First-principles data

Calculations on Ni(CH2CHCH2)2 adsorbed on (111)-oriented, Ni/Si-terminated NiSi after prior adsorption of 2.6 N(CH3)2 per nm² (1.16 nm² cell) with r2SCAN+rVV10//rev-vdW-DF2 (remark: the same calculation in rev-vdW-DF2 missed its lab check on clean surfaces; the layer rearranges into a higher form than its reference, and a lower one may exist; it binds differently on the clean surface) yield a change in adsorbate binding energy from the clean surface (positive = weakened, negative = strengthened) of 1.70 eV.
With detailed balance with unit sticking on r2SCAN+rVV10//rev-vdW-DF2, we obtain for HI_ads on platinum (111) (remark: the same calculation in rev-vdW-DF2 missed its lab check on binding energies; some starts fell apart, so it may be short-lived) a log10(k_des/s⁻¹) at 200 °C of 5.6, a log10(k_des/s⁻¹) at 300 °C of 7.1 and a log10(k_des/s⁻¹) at 400 °C of 8.1.
Calculations on Pd-substituted Al3Ti(110) (Al-terminated, one Al → Pd, site depth 5.4 Å) with RPBE on rescaled rev-vdW-DF2 geometries (remark: the same calculation in rev-vdW-DF2 missed its lab check on pure metals) yield a substitution energy of Pd for Al relative to bulk Pd and bulk Al of -0.21 eV.
Calculations on the point defect Os_Ge in rutile GeO2 (charge 0, spin 1, about D2h symmetry, nucleus: O with 3 Ge at 1.86 to 1.93 Å, 3.47 Å from the atom with the most spin, mean of 4 alike) with HSE06 yield a ¹⁷O isotropic hyperfine coupling constant of -1.39 MHz, an anisotropic part b of the ¹⁷O hyperfine interaction (A∥ = a_iso + 2b) of -0.30 MHz, a ¹⁷O quadrupole coupling constant of 8.01 MHz, an asymmetry parameter η of 0.03, a net unpaired spin inside the atomic Voronoi polyhedron of 0.001 electrons and a p-orbital spin population in the atom's PAW sphere of 0.001 electrons.
With HSE06-D3(BJ)//r2SCAN+rVV10 with a ωB97M-V cluster correction, we obtain for the reaction O-H* + SnBr4 → O-SnBr3* + HBr (first ligand exchange) on α-cristobalite SiO2(101) with a single-silanol density of 4.9 nm⁻² (1.63 nm² cell) (remark: r2SCAN+rVV10 missed its lab check on barriers) an activation energy from the adsorbed state of 0.97 eV, a ΔE‡ relative to separated reactants of 0.24 eV, a reverse activation energy relative to the adsorbed products of 0.41 eV and a largest energy rise from any state to any later state along the reaction coordinate, including product desorption of 1.04 eV.
With r²SCAN, we obtain for 4H-SiC (P63mc) with Ti on 2.78% of the C sites (1.3×10²¹ cm⁻³) (periodic array of neutral dopants, site beside 4 Si (quasi-cubic), at the undoped r2SCAN lattice, site symmetry m, no spin-orbit coupling) (remark: not checked against measurements; the conduction band edge is ill-defined) a conduction band edge shift ΔEc on doping (lowest split level) of -0.905 eV, a lowest-sublevel spectral weight of the split conduction band minimum (CBM) of 12 %, a shift of the second-lowest split CBM level upon doping of -0.046 eV, a spectral weight (split conduction band edge, 2nd-lowest level) of 42 %, a doping-induced shift of the third-lowest sublevel of the split conduction band edge of 0.571 eV and a percentage spectral weight of the third-lowest split CBM level of 27 %.
With HSE06, we obtain for an O vacancy near the interface of Al2O3 on Ge(001) (0.4 Å into the amorphous Al2O3 from interface 1, the upper (001) face of Ge against Al2O3, at a site bonded to 1 Al + 2 Ge) (remark: one site in one model; includes a wider rearrangement of the stack; the carrier is trapped on other atoms nearby; its rebonding leaves an atom further out short of a bond; not converged with the cell's size; this method missed its lab check) an effective correlation energy U (negative for negative-U behavior), charge state -1 of -0.58 eV.
With harmonic transition-state theory on optB88-vdW//rev-vdW-DF2, we obtain for O* + HF* → F* + OH* on Rh(100) (remark: the same calculation in rev-vdW-DF2 missed its lab check on barriers; a lower minimum than the products' lies just after the saddle; the saddle is mainly another motion than the bond's breaking) a log10 of the site-normalized backward rate constant in s⁻¹ at unit coverages, 300 °C of 9.2.
With TASK on r2SCAN geometries, we obtain for AlSb (F-43m) with C on 1.56% of the Al sites (2.7×10²⁰ cm⁻³) (periodic array of neutral dopants, at the undoped r2SCAN+rVV10 lattice, no spin-orbit coupling) (remark: not checked against measurements; one dopant per cell can't show mixed charge states) a free-carrier-to-dopant ratio n_free/N_dop (carriers in host bands) of 0.00.
Calculations on a free-standing (110) film of 6 cation layers cut from rutile (P42/mnm) GeO2 (2×1 cell, bare, doped with 2 La for Ge and 1 O vacancy per 36 Å² cell, dopants in the middle layers) with r2SCAN+rVV10 (remark: not checked against measurements) yield a solution energy (taking up hexagonal La2O3 and giving off rutile GeO2) of 0.831 eV per La and a magnitude of the doping-induced change in the vacuum-level step of 1.75 eV.
Calculations on the N_i–Y_Al pair in AlN (charge 0, Cs symmetry, local vibrational mode: the only one, mainly a stretch of N-N) with PBEsol at r2SCAN's lattice yield a harmonic frequency of 1319 cm⁻¹.
Calculations on the reaction Co(acac)2* → Co(acac)* + acac* on Al/Co-terminated CoAl(110) (acac: acetylacetonate) with rev-vdW-DF2 yield a length of the breaking Co-O bond in the transition state of 2.75 Å, a TS imaginary mode frequency with a frozen slab (absolute value) of 63 cm⁻¹, a transition-state net Bader charge of the adsorbate of -2.53 e and a ZPVE correction to the forward barrier height of -0.07 eV.
Calculations on the point defect Ce_C in Si2CN4 (Aea2) with r²SCAN (remark: this charge state isn't settled) yield a minimum Ce–N interatomic distance in charge state +4 of 2.50 Å, a magnitude of the Ce displacement from its lattice site for defect charge +4 of 2.30 Å, a minimum Ce–N interatomic distance in charge state +3 of 2.42 Å, a magnitude of the Ce displacement from its lattice site for defect charge +3 of 2.24 Å, a minimum Ce–N interatomic distance in charge state +1 of 1.99 Å and a magnitude of the Ce displacement from its lattice site for defect charge +1 of 1.75 Å.
With r2SCAN ΔSCF on r2SCAN+rVV10 geometries, we obtain for an O atom (bonded to 3 Al of the surface; one of 2 alike) of the adsorbed product of the step O2 → O* + O* (O2 dissociates at its O-O bond) on bare Al(111) (coverage 0.91 per nm²) (remark: not checked against measurements; the product may have lower forms) a XPS chemical shift of O 1s vs. O bonded to 2 H in H2O(g) (adsorbate-free surface work function added) of -4.84 eV, an O 1s binding-energy shift excluding final-state relaxation, with the pre-adsorption surface work function added (reference: O bonded to 2 H in gas-phase H2O) of 0.33 eV and a final-state (FS) term of the O 1s CLS (ref. O bound to 2 H in H2O gas, adsorbate-free surface WF added) of -5.17 eV.
With RPBE ΔSCF on r2SCAN+rVV10 geometries, we obtain for a surface Cu atom (bonded to 9 Cu, and to C of the adsorbate; 0.1 Å above the adsorbate-free surface's top heavy atom; one of 3 alike) beside reacted CdMe2 (split into CH3Cd (on Cu) and CH3 (on Cu)) on bare Cu(111) (coverage 1.14 per nm²) (remark: its lab check passed, but had no case like this; other products may be lower) a Cu 2p3/2 BE (vs. EF, one-point calibration to experiment) of 932.64 eV and a ΔEB(Cu 2p3/2) relative to the substrate line of -0.17 eV.
Calculations on an O atom (neighbours In at 2.12 Å (which has 5 O), In at 2.13 Å (3 O), Zn at 2.19 Å (5 O), In at 2.23 Å (6 O); 2.92 Å from the defect) at an O vacancy with one H 2.7 Å away (charge 0; as H on metal; the missing O was bonded to 3 In; the metals nearest to the vacant site are In at 1.7 Å, Zn at 2.4 Å, In at 2.5 Å, Zn at 2.5 Å and Zn at 3.2 Å) in amorphous In-Zn oxide (In:Zn = 2:1) with HSE06 on r2SCAN geometries (remark: a learned potential made the glass; the structure isn't a minimum in HSE06; it may ionize in a larger cell; this form is never the stable one in HSE06) yield a s-like net spin within the atom's PAW radius of 0.003 electrons and a p-orbital spin population in the atom's PAW sphere of 0.034 electrons.